Calculated properties

hexagonal CaNiSi$_2$ in P6$_3$/mmc by PET-OMat-S (machine-learned potential) → volume 17.6 Å³ per atom
orthorhombic Au$_2$GeSe$_3$ in Cmc2$_1$ by PET-MAD-S 1.6 (machine-learned potential) (remark: doubtful: it relaxed to a cell whose proportions differ from the given one's by over 8%; without LO-TO splitting) → top optical phonon 278 cm⁻¹